Computed values

Calculations on a shorted BaTiO3 FeCAP (P4mm phase, (001) orientation) with RuO2-terminated SrRuO3(001) on both sides (17 cation planes thick, ending in BaO, cubic perovskite SrRuO3 strained to fit the film, abrupt single-domain model, with Sr in place of all the outermost cations at its top interface, polarized toward the top interface) with r²SCAN+rVV10 (remark: the same calculation in HSE06 missed its lab check; sensitive to spin) yield an electron Schottky barrier height with polarization pointing away from the interface of 1.08 eV, an electron barrier height for polarization directed toward the interface of 0.33 eV, a Schottky barrier for holes Φ_Bp (P away from the contact) of 1.12 eV and a hole injection barrier at the electrode to which the polarization points of 1.87 eV.
With HSE06, we obtain for interstitial C in beta-Si3N4 (P63/m) (charge +3, spin 1/2, about Cs symmetry, nucleus: Si with 4 N at 1.67 to 1.89 Å and 1 C at 2.18 Å, 2.18 Å from the atom with the most spin, mean of 2 alike) (remark: the isotropic part lacks core polarization) a ²⁹Si a_iso of -10.8 MHz and a ²⁹Si dipolar hyperfine coupling T (A∥ = a_iso + 2T) of -0.59 MHz.
With PBEsol ΔSCF on r²SCAN geometries, we obtain for a complex of S on a lattice site and As on a lattice site in silicon (Si) (charge +1, atom: Si with 1 S at 2.27 Å and 3 Si at 2.33 to 2.37 Å, 2.3 Å from the defect) (remark: such values missed their lab check; one k-point can split like atoms by about 0.3 eV; the frozen core may make Si's shifts 10 to 20% too large) a binding-energy shift of the Si 2p photoemission peak from its position in the defect-free material of 1.06 eV.
Calculations on CH3NC(CH3)O(a) → CH3C(O)NCH2(a) + H(a) on the Ir(111) facet with rev-vdW-DF2 (remark: this method missed its lab check) yield an activation energy from the adsorbed reactant of 0.83 eV.
Calculations on a Ga atom (neighbours O at 1.89, 1.89 and 1.91 Å; nearest metal Ga at 2.78 Å; 1.73 Å from the defect) with the most spin in its sphere at an O vacancy (charge +1; the missing O was bonded to 2 Ga and 1 Zn; nearest metals Zn at 1.6 Å, Ga at 1.7 Å, Ga at 2.7 Å, Ga at 3.2 Å and Ga at 3.5 Å) in amorphous gallium zinc oxide with an atomic Ga:Zn ratio of 2:1 with r2SCAN (remark: not checked against measurements; a learned potential made the glass; this method's Ga and In couplings were 30 to 70% too small in two measured radicals; the isotropic part lacks core polarization; this form is never the stable one in HSE06) yield a ⁶⁹Ga isotropic hyperfine coupling constant of 2321 MHz, a ⁶⁹Ga principal hyperfine coupling (smallest in magnitude) of 2244 MHz, a principal value of A(⁶⁹Ga) with the second-largest magnitude of 2246 MHz and a principal value of A(⁶⁹Ga) with the largest magnitude of 2473 MHz.
With r2SCAN, we obtain for an O atom (bonded to 1 In, 1 Ga and 1 Zn at 1.81 to 2.14 Å) in InGaZnO4 (amorphous, low density, 5.24 g/cm³) (no defects, quench #7) (remark: such values missed their lab check; a learned potential made the glass) a ¹⁷O quadrupolar coupling constant C_Q of 3.55 MHz and a quadrupolar asymmetry of 0.62.
With PBE0-D3(BJ), we obtain for the gas-phase reaction Ta(CF3)Cl4 → Ta(CF3)Cl3 + Cl a bond dissociation enthalpy at 298 K of 362.1 kJ mol⁻¹ and a reaction entropy change at 298 K, 1 bar of 149 J/(mol K).
With rev-vdW-DF2, we obtain for the surface step CH2CHCHCH* + O* → CH2CHCHC* + OH* on the (10-11) face of ruthenium (remark: this method missed its lab check) a reaction barrier referenced to the separately adsorbed reactants of 1.13 eV.
Calculations on the NbCl5-loss channel giving NbCl5⁻ in gas-phase DEA to (NbCl5)2 with ωB97M-V//ωB97X-D3(BJ) (remark: not checked against measurements) yield a thermodynamic threshold energy at 0 K of -2.81 eV.
With LDA, we obtain for perovskite CaTiO3 with 2 Sn for Ti in 8 formula units (one quasi-random cell, stress-free, space group P21, pseudocubic axes a ≤ b ≤ c) (remark: not checked against measurements) a unit-cell dimension a of 3.789 Å, a unit cell parameter b of 3.807 Å, a lattice parameter c of 3.815 Å, a cell volume divided by the number of formula units of 55.01 Å³, an average cation–anion–cation bond angle between linked octahedra of 150.8 ° and a maximum lattice angle deviation from 90° of 1.5 °.
With ωB97X-D3(BJ), we obtain for the Pt(CH2CHCH2)2 + N2H4 → Pt(CH2CHCH2)(NH2NH) + CH3CHCH2 protolysis transition state in the gas phase (reaction path with spin multiplicity 1) a d(H–C) of the forming bond of 1.30 Å and a BO_Mayer(H–C) of the forming bond of 0.63.
Calculations on the SeO2 + O channel of gas-phase SeO3 dissociation with ωB97M-V//ωB97X-D3(BJ) (remark: not checked against measurements) yield a bond strength (BDE, 0 K) of 1.94 eV.
Calculations on polar orthorhombic (Pca21) HfO2 with Ca on 3.12% of the cation sites and compensating vacancies on 1.56% of the O sites ((001)-oriented film at -3% epitaxial strain, biaxial, one Hf31CaO63 special quasirandom structure, uniform switching in which polar layers become spacers and vice versa) with HSE06 on r²SCAN+rVV10 geometries yield a calculated E_gap (at the transition state) of 5.54 eV.
With HSE06-D3(BJ)//r²SCAN+rVV10, we obtain for the reaction RuO4 → RuO3(H)* + O(H)* (in which its Ru-O bond parts, with what it took from the surface in brackets) on H-passivated 4H-SiC(0001) with one H atom per top-layer Si (surface cell area 0.98 nm²) (remark: not checked against measurements; a structure isn't fully relaxed; on the hexagonally stacked one of this polytype's two terraces) a ΔE, separated reactants → adsorbed products of -6.20 eV.
With r2SCAN, we obtain for an O atom (of a hydroxyl; neighbours Zn at 2.13 Å (which has 4 O), In at 2.19 Å (6 O), In at 2.20 Å (6 O); H at 1.010 Å; 1.01 Å from the defect) at interstitial H (charge +1; as a hydroxyl; nearest metals Zn at 2.4 Å, Zn at 2.6 Å, In at 2.6 Å, In at 2.8 Å and In at 3.0 Å) in amorphous indium zinc oxide with an atomic In:Zn ratio of 1:1 (remark: such values missed their lab check; a learned potential made the glass; the sign means little, as η is near 1) a ¹⁷O quadrupolar coupling constant C_Q of 3.97 MHz and a quadrupolar asymmetry of 0.82.
Calculations on the reaction Rh(acac)(CO)2(g) → Rh(s) + CH2CO(g) + C2H2(g) + 3 CO(g) + 3/2 H2(g) (acac: acetylacetonate) with ωB97M(2) with measured sublimation enthalpies (remark: the same calculation in ωB97M-V missed its lab check) yield a change in enthalpy on reaction, ΔH, at 298 K of 5.41 eV.